DFT results

formula  symmetry  system  functional  remark  result
ScAl  Pm-3m  Cl trapped at a vacancy of Sc, Cl next to 1 Al and 4 Sc, one Al atom moved from its own site to a site of Sc  RPBE on rescaled r²SCAN geometries  not checked against measurements  Eb of interstitial Cl to the vacancy (no ZPE, Eb > 0 for attraction) 1.09 eV; vacancy trap binding energy for the chlorine interstitial (attraction positive, r2SCAN ZPVE included) 1.10 eV
trinickel aluminide  Pm-3m, No. 221  V_Al–Cl complex, Cl next to 12 Ni  PBEsol on rescaled r²SCAN geometries  not checked against measurements; run without spin, though r2SCAN would give the crystal moments; the small cell strains the interstitial, raising its energy  Eb of interstitial Cl to the vacancy (no ZPE, Eb > 0 for attraction) 3.72 eV; vacancy trap binding energy for the chlorine interstitial (attraction positive, r2SCAN ZPVE included) 3.77 eV
TiN  Fm-3m  Cl trapped at a vacancy of N, Cl next to 6 Ti and 12 N  r²SCAN+rVV10 on rescaled r²SCAN geometries  not checked against measurements; the small cell strains the interstitial, raising its energy  Eb of interstitial Cl to the vacancy (no ZPE, Eb > 0 for attraction) 7.15 eV; vacancy trap binding energy for the chlorine interstitial (attraction positive, r2SCAN ZPVE included) 7.15 eV
zirconium nitride  Fm-3m, No. 225  V_Zr–Cl complex, Cl next to 6 N and 4 Zr  r2SCAN  not checked against measurements; the small cell strains the interstitial, raising its energy  Eb of interstitial Cl to the vacancy (no ZPE, Eb > 0 for attraction) 3.42 eV; interstitial Cl–vacancy binding energy including zero-point energy (positive = attractive) 3.44 eV
ruthenium aluminide  Pm-3m, No. 221  V_Ru–Cl complex, Cl next to 8 Al and 3 Ru  r2SCAN  not checked against measurements  Eb of interstitial Cl to the vacancy (no ZPE, Eb > 0 for attraction) 3.53 eV; interstitial Cl–vacancy binding energy including zero-point energy (positive = attractive) 3.58 eV
tantalum  Im-3m, No. 229  Cl bound to a monovacancy, Cl next to 5 Ta  RPBE on rescaled r²SCAN geometries  not checked against measurements  Eb of interstitial Cl to the vacancy (no ZPE, Eb > 0 for attraction) 3.10 eV; vacancy trap binding energy for the chlorine interstitial (attraction positive, r2SCAN ZPVE included) 3.13 eV
TaN  P-62m  Cl trapped at a vacancy of Ta, the lowest of the inequivalent Ta sites, Cl next to 1 Ta and 6 N  r²SCAN+rVV10 on rescaled r²SCAN geometries  not checked against measurements; the small cell strains the interstitial, raising its energy; includes the vacancy's move to another kind of site  Eb of interstitial Cl to the vacancy (no ZPE, Eb > 0 for attraction) 3.79 eV; vacancy trap binding energy for the chlorine interstitial (attraction positive, r2SCAN ZPVE included) 3.81 eV
tantalum carbide  Fm-3m, No. 225  V_Ta–Cl complex, Cl next to 5 Ta and 9 C, host C displaced off the lattice sites  RPBE on rescaled r²SCAN geometries  not checked against measurements; the small cell strains the interstitial, raising its energy  Eb of interstitial Cl to the vacancy (no ZPE, Eb > 0 for attraction) 4.54 eV; vacancy trap binding energy for the chlorine interstitial (attraction positive, r2SCAN ZPVE included) 4.54 eV
scandium trialuminide  Pm-3m, No. 221  V_Sc–Cl complex, Cl next to 12 Al  PBEsol on rescaled r²SCAN geometries  not checked against measurements  Eb of interstitial Cl to the vacancy (no ZPE, Eb > 0 for attraction) 2.92 eV; vacancy trap binding energy for the chlorine interstitial (attraction positive, r2SCAN ZPVE included) 2.93 eV
purple plague  Fm-3m, No. 225  V_Au–Cl complex, Cl next to 8 Al  RPBE on rescaled r²SCAN geometries  not checked against measurements; it has a very soft mode at the vacancy, so its vibrations are rough  vacancy trap binding energy for the chlorine interstitial (attraction positive, r2SCAN ZPVE included) 2.34 eV
Mo3Al  Pm-3n, No. 223  V_Mo–Cl complex, Cl next to 3 Al and 6 Mo  PBEsol on rescaled r²SCAN geometries  not checked against measurements  Eb of interstitial Cl to the vacancy (no ZPE, Eb > 0 for attraction) 5.88 eV; vacancy trap binding energy for the chlorine interstitial (attraction positive, r2SCAN ZPVE included) 5.91 eV
platinum  Fm-3m, No. 225  Cl bound to a monovacancy, Cl next to 9 Pt  PBEsol on rescaled r²SCAN geometries  not checked against measurements; run without spin, though r2SCAN would give the crystal moments; the small cell strains the interstitial, raising its energy  Eb of interstitial Cl to the vacancy (no ZPE, Eb > 0 for attraction) 3.68 eV; vacancy trap binding energy for the chlorine interstitial (attraction positive, r2SCAN ZPVE included) 3.72 eV